Computed values

Compound	Space group	Theory	Largest atomic spin magnetic moment [μ_B]
Ca3MnO4F	Cc, no. 9	PBE+U	3.740